1. MgRb2SiS4 [#121]: r²SCAN+D3(BJ)-ATM+SOC hole mass (harmonic mean over directions) 1.668 m_e
2. NaAsSe3 [#12]: HLE17 (remark: doubtful) hole mass (harmonic mean over directions) 0.691 m_e
3. MnAu2GeS4 [#82]: DFT (PBEsol) (remark: doubtful: the gap is so narrow that the bands may be inverted) hole mass (harmonic mean over directions) 0.251 m_e
4. In2SSe2 [#44]: mBJ (remark: doubtful) hole mass (harmonic mean over directions) 1.625 m_e